Calculated properties

| compound | space group | case | theory | remark | result |
|---|---|---|---|---|---|
| Mg2Pd3Sn2 | R3m | - | HSE06 | - | calculated band gap 0.00 eV |
| tetragonal ZrW4Mo5 | P4/mmm, #123 | (110) slab, 4.5-Å-thick slab | r2SCAN | - | work function φ 4.45 eV |
| Hf5In2 | C2/m | (100) surface, 18.9 Å film | LDA | - | electronic DOS in a window of about ±0.2 eV centered on the Fermi energy 1.041 states/eV per atom |
| orthorhombic Nb13Rh3 | Amm2, #38 | substitutional Ag on the Rh site (AgRh) (next to 12 Nb and 2 Rh), 1 of 6 replaced | r2SCAN | - | ΔE_sub 1.72 eV |
| tetragonal Ti3SnC | P4/mbm, #127 | - | HSE06 | - | electronic DOS in a window of about ±0.2 eV centered on the Fermi energy 0.584 states/eV per atom |
| monoclinic ordered W0.5Mo0.5S0.5Se1.5 | Pm, #6 | free-standing 2D crystal, N = 2 layers | r2SCAN+D3(BJ) | - | calculated smallest valence-to-conduction band gap at the same k-point 1.327 eV |
| FrLiPo | P4/nmm | Pt substituting for Li, 1 in 8 | SCAN+rVV10 | - | M_tot per cell 1 μ_B; maximum local spin moment 0.433 μ_B |
| monoclinic Ni3MoAl2B4 | Cm, #8 | - | PBEsol | - | atomic volume 9.7 Å^3/atom |
| orthorhombic dicalcium plumbide | Pnma, #62 | (100) slab, 7.4-Å-thick slab | vdW-DF2 | - | E_vac − E_CBM 3.16 eV |
| orthorhombic NbPtAu | Cmcm, #63 | (010) slab, 14.9-Å-thick slab | PET-MAD-S 1.6 (machine-learned potential) | - | surface energy σ 2.62 J m⁻² |
| SrIr4Ga2Ge4 | - | (001) film, about 9 Å thick (on the ordered crystal's own axes), with Pb for the outermost Ge | mBEEF | - | electronic DOS in a window of about ±0.2 eV centered on the Fermi energy 0.386 states/eV per atom |
| trigonal Cd5HgS3Se3 | P3m1, #156 | neutral antisite Cd on the Hg sublattice (CdHg), vs. pure elements, 48 atoms/cell | vdW-DF-cx | doubtful: it includes the strain energy of another functional's geometry | defect formation energy -0.84 eV |
| KTlCdSnTe4 | I222 | (001) surface, 12.7 Å film | PBEsol | - | ionization energy 5.39 eV |
| trigonal AuInSb | P3m1, #156 | (11-20) slab, 12.2-Å-thick slab | SOGGA | - | electronic DOS in a window of about ±0.2 eV centered on the Fermi energy 0.467 states/eV per atom |
| orthorhombic La3Ir3Ga2 | Cmcm, #63 | (110) slab, 7.8-Å-thick slab | HSE06 | doubtful: it includes the strain energy of another functional's geometry | surface energy σ 1.15 J m⁻² |
| monoclinic Sc6SiSe5 | C2/m, #12 | (010) slab, 11.5-Å-thick slab | PBEsol | - | work function φ 3.14 eV |
| monoclinic PdAu3Al | C2/m, #12 | (110) slab, 11.4-Å-thick slab | HSE06 | - | calculated band gap 0.00 eV |
| orthorhombic Ba5Ag3 | Fmmm, #69 | neutral Ag vacancy (VAg) (site 1 of 3), simulation box of 32 atoms | BEEF-vdW | - | electronic DOS in a window of about ±0.4 eV centered on the Fermi energy 1.071 states/eV per atom |
| hexagonal Sc2Fe3Al | P63/mmc, #194 | (10-10) slab, 12.9-Å-thick slab | PBEsol | - | work function φ 3.52 eV |
| monoclinic CrPtNi3 | C2/m, #12 | (100) slab, 19.0-Å-thick slab | HSE06 | - | calculated band gap 0.00 eV |
| orthorhombic La3Ni2Ge2 | Immm, #71 | (010) slab, 8.6-Å-thick slab | SevenNet-l3i5 (machine-learned potential) | - | surface energy σ 0.88 J m⁻² |
| CrRh3 | P-6m2 | (11-20) surface, 8.0 Å film | r2SCAN | - | work function φ 4.44 eV |
| monoclinic Ca2NbN3 | C2/c, #15 | (110) slab, 10.8-Å-thick slab | TPSS | - | E_vac − E_CBM 1.10 eV |
| tetragonal Tl2PtBr4 | P4/mmm, #123 | - | PBEsol | - | atomic volume 32.9 Å^3/atom |
| rhombohedral KInH | R-3m, #166 | substitutional Sr on the K site (SrK), 1 of 8 replaced | LDA | doubtful: it includes the strain energy of another functional's geometry | ΔE_sub -0.06 eV |
| PtSTe | Pm | Cl substituting for S (site 3 of 4), 1 in 16 | optB88-vdW | - | electronic DOS in a window of about ±0.4 eV centered on the Fermi energy 0.344 states/eV per atom |
| SrMgAl4 | P6/mmm | (10-10) surface, 4.0 Å film | HSEsol | - | work function φ 4.42 eV |
| monoclinic Hf2Ta2C3 | C2/m, #12 | (001) slab, 5.3-Å-thick slab | PET-OMAD-S (machine-learned potential) | - | surface energy σ 2.40 J m⁻² |
| triclinic BaLaZnNbO6 | P1, #1 | neutral O vacancy (VO) (site 2 of 6), simulation box of 40 atoms | PBEsol | - | calculated width of the largest electronic gap close to EF 1.573 eV; calculated highest occupied to lowest unoccupied eigenvalue gap 1.573 eV |
| tetragonal Zr2ZnAl | I4/mmm, #139 | - | r2SCAN+rVV10 | - | electronic DOS in a window of about ±0.4 eV centered on the Fermi energy 0.689 states/eV per atom |
| rhombohedral PbBi2S4 | R-3m, #166 | neutral antisite Pb on the Bi sublattice (PbBi), vs. pure elements, 28 atoms/cell | HSE06 | doubtful: it includes the strain energy of another functional's geometry | defect formation energy 0.69 eV |
| monoclinic ordered In0.25Al0.75P0.75As0.25 | Cm, #8 | neutral As vacancy (VAs), simulation box of 48 atoms | DD-r2SCANH | - | calculated highest occupied to lowest unoccupied eigenvalue gap 1.124 eV; M_tot per cell 1 μ_B; maximum local spin moment 0.122 μ_B |